Calculated properties

* tetragonal NdMgGa2 in I41/amd, tetragonal: r2SCAN meta-GGA density 5.74 g/cm³, energy above competing phases 29 meV/atom, states at Fermi level 0.43 per eV per atom